First-principles data

Formula, Method, Remark, Result
gas-phase HCl activation by Pt(CH2CHCH2)2 through oxidative addition to yield PtH(CH2CHCH2)2Cl, ωB97X-D3(BJ), "a species has a lower, rearranged form", chlorine–hydrogen distance across the broken bond in the product 2.77 angstrom; Cl–H Mayer bond order in the product (broken bond) 0.00; length of the new platinum–chlorine bond in the reaction product 2.37 angstrom; Mayer bond order between the newly bonded Pt and Cl atoms in the product 0.73; length of the new platinum–hydrogen bond in the reaction product 1.56 angstrom; Mayer bond order between the newly bonded Pt and H atoms in the product 0.82
gas-phase HCl activation by Ru(CH2CHCH2)2 through oxidative addition to yield RuH(CH2CHCH2)2Cl, ωB97X-D3(BJ), "a species has a lower, rearranged form", chlorine–hydrogen distance across the broken bond in the product 2.82 angstrom; Cl–H Mayer bond order in the product (broken bond) 0.03; length of the new ruthenium–chlorine bond in the reaction product 2.34 angstrom; Mayer bond order between the newly bonded Ru and Cl atoms in the product 0.84; length of the new ruthenium–hydrogen bond in the reaction product 1.52 angstrom; Mayer bond order between the newly bonded Ru and H atoms in the product 0.94